Calculated properties

SrLa6Te8 (Fm-3m) / r2SCAN+rVV10 / ε′(633 nm): 3.6 / optical dielectric constant (imaginary part, 633 nm): 2.6
Ag2PdAlF6 (P-1) / r2SCAN meta-GGA / stiffness coefficient c44: 18.3 GPa / stiffness coefficient c55: 31.1 GPa / stiffness coefficient c66: 35.7 GPa / stiffness coefficient c14: -6.5 GPa / stiffness coefficient c15: -17.3 GPa / stiffness coefficient c16: 1.7 GPa